Simulation summary

formula & space group & system & theory & result \\
\hline
Ti$_6$C$_3$O$_2$ & #12 & (110) surface plane, 4.3 Å thick film & TM & WF 3.38 eV \\
Sc$_5$RuNi$_2$ & #140 & neutral N$_\text{i}$, 32-site supercell, all Δμ = 0 relative to the elemental phases & PBEsol & formation energy E$_f$ -2.39 eV \\